Q: What does PBE give for Zr<sub>2</sub>VN<sub>3</sub> (P-3m1) (remark: doubtful: it includes the strain energy of another functional's geometry)?
A: The E<sub>form</sub> is -1.4 eV per atom.